Crystal & Case & Theory & Remark & Result \\
\hline
a-SiO2 (4.1 OH/nm²) & reaction O-H* + Ru(EtCp)2 → O-Ru(EtCp)* + EtCpH (Ru(EtCp)2 = bis(ethylcyclopentadienyl)ruthenium) at a full inhibitor layer of butyltrihydroxysilane (bound by Si(nBu)(OH)3 + H* → SiC4H11O2* + H2O; 2.8 per nm²), 1.45 nm² cell, gas at 10 Pa & transition-state theory on rev-vdW-DF2//r2SCAN+rVV10 & not checked against measurements; from a constrained structure, not a true saddle; one patch of a glass that a learned potential made; the slab has a lower form; with estimated vibrations & log10(r_net / s⁻¹) per site at 150 °C, competing reactions neglected -31.9; log10(r_net / s⁻¹) per site at 250 °C, competing reactions neglected -26.4; log10(r_net / s⁻¹) per site at 350 °C, competing reactions neglected -22.7 \\
clean Ru(0001) & reaction Ru(tmm)(CO)3 → C7H5O3Ru* + H* (by C-H scission; Ru(tmm)(CO)3 = tricarbonyl(trimethylenemethane)ruthenium) at a full inhibitor layer of 1-hexyne (bound by BuCCH → C6H9* + ½ H2; 6.3 per nm²), 1.57 nm² cell, gas at 10 Pa & transition-state theory on r2SCAN+rVV10 & not checked against measurements; a structure isn't fully relaxed; from a constrained structure, not a true saddle; the final products' energy is unknown; with estimated vibrations & log10(r_net / s⁻¹) per site at 150 °C, competing reactions neglected -94.3; log10(r_net / s⁻¹) per site at 250 °C, competing reactions neglected -76.5; log10(r_net / s⁻¹) per site at 350 °C, competing reactions neglected -64.4 \\
clean W(110) & reaction HfCl4 → HfCl3* + Cl* at a full inhibitor layer of butanethiol (bound by BuSH → C4H9* + S* + ½ H2; 2.7 per nm²), 1.48 nm² cell, gas at 10 Pa & transition-state theory on r2SCAN+rVV10 & not checked against measurements; from a constrained structure, not a true saddle; the inhibitors move aside, over an unknown barrier; the product can fall back, so it assumes a further step that takes 1 s; the top may be a constrained point on the way into the layer; with estimated vibrations & log10(r_net / s⁻¹) per site at 150 °C, competing reactions neglected -5.6; log10(r_net / s⁻¹) per site at 250 °C, competing reactions neglected -7.2; log10(r_net / s⁻¹) per site at 350 °C, competing reactions neglected -8.3 \\
a-Si3N4 with 4.3 NH2/nm² and 4.3 NH/nm² & reaction RuO4 → RuO4* (in which the surface's Si-N bond parts) at a full inhibitor layer of HCOOH (bound by HCOOH + NH2* → CHO2* + NH3; 4.3 per nm²), less one molecule per cell,, 1.16 nm² cell, gas at 10 Pa & transition-state theory on rev-vdW-DF2//r2SCAN+rVV10 & not checked against measurements; a higher saddle may lie on the way; from a constrained structure, not a true saddle; its edge-sharing tetrahedra may be unusually reactive; one patch of a glass that a learned potential made; other bonds change too; the product can fall back, so it assumes a further step that takes 1 s; the slab has a lower form; with estimated vibrations & log10(r_net / s⁻¹) per site at 150 °C, competing reactions neglected -25.1; log10(r_net / s⁻¹) per site at 250 °C, competing reactions neglected -20.2; log10(r_net / s⁻¹) per site at 350 °C, competing reactions neglected -18.3 \\
a-HfO2 (6.7 OH/nm²) & reaction O-H* + Hf(NEtMe)4 → O-Hf(NEtMe)3* + HNEtMe (Hf(NEtMe)4 = tetrakis(ethylmethylamido)hafnium) at a full inhibitor layer of bis(dimethylamino)dimethylsilane (bound by SiMe2(NMe2)2 + H* → SiC4H12N* + C2H7N; 1.7 per nm²), 1.19 nm² cell, gas at 10 Pa & transition-state theory on HSE06-D3(BJ)//r2SCAN+rVV10 & not checked against measurements; a surface atom is drawn up, over an unknown barrier; an unconfirmed saddle; one patch of a glass that a learned potential made; with estimated vibrations & log10(r_net / s⁻¹) per site at 150 °C, competing reactions neglected -14.2; log10(r_net / s⁻¹) per site at 250 °C, competing reactions neglected -12.6; log10(r_net / s⁻¹) per site at 350 °C, competing reactions neglected -11.4 \\
non-crystalline Al2O3 with an areal fluorine density of 7.2 atoms nm⁻² & reaction SiMe3(NMe2) → SiMe3* + NMe2* (SiMe3(NMe2) = (dimethylamino)trimethylsilane), 1.11 nm² cell, gas at 10 Pa & transition-state theory on rev-vdW-DF2//r2SCAN+rVV10 & this method missed its lab check on sticking probabilities; a product has no bond to the surface, and might desorb; one patch of a glass that a learned potential made; the product can fall back, so it assumes a further step that takes 1 s; the slab has a lower form; with estimated vibrations & log10(r_net / s⁻¹) per site at 150 °C, competing reactions neglected -11.5; log10(r_net / s⁻¹) per site at 250 °C, competing reactions neglected -8.9; log10(r_net / s⁻¹) per site at 350 °C, competing reactions neglected -9.7; log10(r_net / s⁻¹) per site at 450 °C, competing reactions neglected -10.5 \\